Simulation summary

According to DFT (LDA), CoPtSi₂ (Pmc2₁, no. 26) has a mean density of states in a window of roughly ±0.2 eV centred on E_F of 0.236 states/eV per atom.
At the GFN1-xTB (tight binding) level, NbMoSe₄ (P6̄m2, no. 187) (-1.6% biaxial strain in the (0001) plane) shows a mean density of states in a window of roughly ±0.2 eV centred on E_F of 0.786 states/eV per atom, an E(ε) − E(0) of 3.908 meV per atom and a mean biaxial stress (tension positive) of -2.253 GPa.
According to DFT-PBE, Ga₂Ni₆Ho₃ (Im3̄m, no. 229) has an E_f of -0.56 eV atom⁻¹.
According to PBE+D3(BJ), LiAgCl2 (R-3m) (-3% uniaxial strain along [0001]) has a m_e* of 0.38 mₑ.
At the DFT-PBE level, CrAuTe₂ (P3̄m1, no. 164) (-2% biaxial strain in the (11-20) plane) shows a volume of 23.5 Å³/atom.
According to DFT-PBEsol, CoRh (R3̄m, no. 166) has a mean density of states in a window of roughly ±0.2 eV centred on E_F of 1.550 states/eV per atom, an average Fermi velocity of 3.546 10⁵ m/s, a DOS spin polarization near E_F of -16.13 % and a largest on-site spin moment of 1.727 μB.
At the BLYP level, NbSiC₂ (P3m1, no. 156) (P3m1 order with 38% unlike pairs) shows a mean density of states in a window of roughly ±0.4 eV centred on E_F of 0.386 states/eV per atom.
According to DFT-PBE, rock-salt LiBr (Fm-3m) has a calculated energy gap of 4.91 eV. In the lab, LiBr (Fm-3m) shows a band gap of 7.6 eV (NaCl structure).
According to optB86b-vdW, ScYN₂ (P4/mmm, no. 123) (-0.8% uniaxial strain along [110]) has a calculated energy gap of 0.00 eV.
At the PET-OMAD-S (machine-learned potential) level, WTiHfN₃ (P3m1, no. 156) shows an E_f of -1.28 eV atom⁻¹.
According to PET-OMAD-S (machine-learned potential), Pb2ZrTiO6 (P4mm) (P4mm order with 33% unlike pairs) (remark: doubtful: it relaxed to a cell whose proportions differ from the given one's by over 8%) has a volume of 13.4 Å³/atom.
At the DFT-PBE level, FeSbO₄ (F222, no. 22) (+1.6% biaxial strain in the (100) plane) shows a magnetization M of 0.00 Bohr magnetons per atom.
At the PET-OMat-S (machine-learned potential) level, SnSi3O8 (Cmmm) shows a volume of 9.1 Å³/atom.
According to PW91+SOC, rock-salt TiN has a calculated energy gap of 0.00 eV. Experiment gives TiN (Fm-3m) a band gap of 0 eV (rock-salt (B1), a metal, no gap).
At the RPBE level, AlCrF₅ (Immm, no. 71) shows a magnetization M of 0.57 Bohr magnetons per atom.
According to PBE+D3(BJ), Ga4Se3S (P3m1) (+1% biaxial strain in the (0001) plane) has a hole conductivity effective mass (directional harmonic mean) of 0.229 mₑ, an E(ε) − E(0) of 1.491 meV per atom and a mean biaxial stress (tension positive) of 1.117 GPa.
According to DFT-PBEsol, WMoSi4 (P2) has a volume of 13.2 Å³/atom.
At the DFT-PBE level, W₂S₃Se (P3m1, no. 156) shows a calculated smallest direct gap of 1.426 eV.
At the optB88-vdW level, TiTeSe (P3m1) shows a volume of 25.7 Å³/atom.
According to DFT-PBE, ZnHgCdS₃ (P3m1, no. 156) (-2% biaxial strain in the (0001) plane) has a volume of 23.7 Å³/atom.
At the DFT-PBE level, Ba2ZrTiO6 (Pmm2) (+2% biaxial strain in the (001) plane) shows a lattice constant a of 4.221 Å, a lattice parameter b of 8.350 Å, a lattice parameter c of 4.154 Å, a D_calc of 5.781 g cm⁻³, an average nearest-neighbor distance of 2.170 Å and a shortest Ti–neighbor distance in the first coordination shell of 1.819 Å.
According to PBE+D3(BJ), AuCuSn2 (R-3) has a calculated energy gap of 0.00 eV.
According to DFT-PBE, Ca₄KAsO₃ (P6̄m2, no. 187) has an E_f of -1.94 eV atom⁻¹.
At the PET-OMat-S (machine-learned potential) level, SnNiLaH₂ (P6₃/mmc, no. 194) (+3% uniaxial strain along [0001], other dimensions held) shows an E(ε) − E(0) of 3.106 meV per atom and a tension-positive uniaxial stress of 2.041 GPa.
At the DFT-PBEsol level, W₃GeSi₅ (Cm, no. 8) (-1% biaxial strain in the (010) plane) shows a lattice constant a of 11.93 Å, a lattice parameter b of 4.573 Å, a lattice parameter c of 4.504 Å, a D_calc of 10.52 g cm⁻³, an average nearest-neighbor distance of 2.574 Å and a shortest Ge–neighbor distance in the first coordination shell of 2.604 Å.
According to DFT-PBE, Ga₅CoSc (P4/mmm, no. 123) has a D_calc of 6.581 g cm⁻³, an average nearest-neighbor distance of 2.576 Å, a lattice constant a of 4.145 Å, a lattice parameter c of 6.645 Å and a ⟨d⟩ from the Sc site to its 12 NNs of 2.905 Å.
At the SevenNet-0 (machine-learned potential) level, ZrHfMg₂O₆ (P4/mmm, no. 123) shows a volume of 13.8 Å³/atom.
At the AM05 level, TaN (P-62m) (+3% biaxial strain in the (0001) plane) shows an E(ε) − E(0) of 43.16 meV per atom and a mean biaxial stress (tension positive) of 19.36 GPa.
At the GW (G₀W₀@PBE) level, Zn₂SeTe (P4̄m2, no. 115) shows a calculated smallest direct gap of 1.611 eV. In experiments on ZnSe0.5Te0.5 (alloy, F-43m), the band gap is 2.3 eV.
According to GW (G₀W₀@PBE), Al2PAs (P3m1) has a calculated smallest direct gap of 2.776 eV.
At the DFT (r2SCAN) level, W2NbCrN4 (P3m1) (+2% biaxial strain in the (0001) plane, other dimensions held) shows a mean density of states in a window of roughly ±0.4 eV centred on E_F of 0.504 states/eV per atom and a mean biaxial stress (tension positive) of 15.29 GPa.
According to PET-MAD-S 1.6 (machine-learned potential), CdKSb (P4/nmm, no. 129) (-2% biaxial strain in the (001) plane) (remark: without LO-TO splitting) has a highest phonon wavenumber at q = 0 (without LO–TO splitting) of 147 1/cm.